DFT results

[DD-PBE0 on HSE06 geometries] baddeleyite (ZrO₂), vacancy on the O sublattice next to Y on the Zr site, charge 0, spin 1/2, on the O site with 3 Zr at a mean 2.09 Å, about C1 symmetry, nucleus: O with 2 Zr at 2.03 to 2.07 Å and 1 Y at 2.24 Å, 3.67 Å from the atom with the most spin: isotropic ¹⁷O hyperfine constant A_iso = -6.35 MHz, anisotropic ¹⁷O hyperfine coupling constant b (A∥ = a + 2b) = -1.77 MHz, ¹⁷O quadrupole coupling constant = 1.28 MHz, atomic spin population (Voronoi partitioning) = 0.028 electrons
[harmonic transition-state theory on rev-vdW-DF2] decomposition of adsorbed Ti(cyclo[CCHCHCHCH])Cl₃ to adsorbed TiCl₃ and adsorbed cyclo[CCHCHCHCH] on the Si/Ti termination of Ti₅Si₃(0001) (remark: this method missed its lab check on barriers; the program warned about an electronic state): log10 of the site-normalized backward rate constant in s⁻¹ at unit coverages, 300 °C = 4.7
[ωB97M-V//ωB97X-D3(BJ)] gaseous GaCp3, name: tris(cyclopentadienyl)gallium: C 2p contribution to the orbital from which the electron is removed in vertical ionisation = 98 %, r_rms (ionized orbital, vertical ionization) = 2.1 Å
[RPBE//r²SCAN+rVV10] diamond(100)-2×1 with two H per surface dimer, one on each atom, etch step (*C)2(*CH)CH + H(g) → (*C)2CH2 + *CH• (H• breaking the C-C dimer bond), 1.01 nm² supercell (remark: r2SCAN+rVV10 missed its lab check on barriers; semilocal DFT tends to lower or remove radicals' barriers): barrier height measured from the adsorbed state = 1.52 eV, TS energy relative to separated reactants = 1.60 eV, activation barrier in the reverse direction = 2.00 eV, effective barrier, defined as the largest rise from any state to a later state = 1.60 eV